First-principles data

* Mg$_{5}$Rh$_{3}$ (I4/mmm, #139): r²SCAN electrons per atom (filled shells, Rh 4d) 8.9, band centre from the Fermi level (filled shells, Rh 4d) -1.99 eV
* La4AsSe3 (I4/mmm): r²SCAN+rVV10 electrons per atom (filled shells, La 5d) 2.1, electrons per atom (filled shells, La 4f) 0.2, band centre from the Fermi level (filled shells, La 4f) -2.31 eV, electrons per atom (filled shells, As 4s) 1.5, band centre from the Fermi level (filled shells, As 4s) -10.70 eV, electrons per atom (filled shells, As 4p) 3.7
* Ca$_{2}$[B$_{3}$O$_{3}$(OH)$_{6}$](OH)·3H$_{2}$O (P$\bar{1}$, #2): r²SCAN electrons per atom (filled shells, H 1s) 0.4, band centre from the valence band top (filled shells, H 1s) -6.31 eV, electrons per atom (filled shells, B 2p) 1.1, band centre from the valence band top (filled shells, B 2p) -5.13 eV, electrons per atom (filled shells, O 2p) 5.0, band centre from the valence band top (filled shells, O 2p) -2.97 eV
* Tm9Fe10Ge10 (Immm): r²SCAN electrons per atom (filled shells, Tm 5d) 2.2, band centre from the Fermi level (filled shells, Tm 5d) -2.53 eV, electrons per atom (filled shells, Fe 3d) 6.7, band centre from the Fermi level (filled shells, Fe 3d) -2.69 eV, electrons per atom (filled shells, Ge 4s) 1.3, band centre from the Fermi level (filled shells, Ge 4s) -9.07 eV